Simulation summary

When MgCoO2 [R-3m] is calculated with vdW-DF2, the magnetic moment is 0.75 μB/atom.